DFT results

orthorhombic LaYNi₂Au [Amm2, No. 38], 3 + 3 superlattice by DFT-PBEsol -> formation energy -0.6 eV per atom